First-principles data

Measurements on Si2Te3 (hexagonal, P-31c) find a density of 4.5 g/cm³. With r2SCAN+D4, we obtain for Si$_2$Te$_3$ (silicon telluride) (R$\bar{3}$m) a mass per unit volume of 5.55 g/cm³, an E$_{compound}$ − E$_{competing}$ phases of 172 meV per atom and a DOS at E$_F$ of 0.47 per eV per atom.